Formula; Symmetry; System; Functional; Result
Bi2O2Te (bismuth oxytelluride); I4/mmm; Bi-site Li (LiBi), 1 in 10; SOGGA; electronic density of states near the Fermi level (within about 0.4 eV) 0.223 states/eV per atom
gamma-manganese tetraphosphide; -; Mn-site Fe (FeMn) (site 2 of 2), 1 in 8; r²SCAN; substitution energy 0.3 eV